Simulation summary

formula  system  method  remark  Bader atomic charge of the Al atom taking part in the reaction, at the transition state [e]  Bader atomic charge of the Hf atom taking part in the reaction, at the transition state [e]
amorphous Al2O3 with 7.2 OH per nm²  reaction Hf(OiPr)4 → Hf(OiPr)3* + OiPr* (Hf(OiPr)4 = tetraisopropoxohafnium), 2.22 nm² cell  r2SCAN+rVV10  an unconfirmed saddle; one patch of a glass that a learned potential made; other bonds change too; the saddle may be that of another motion; the slab has a lower form  2.60  2.73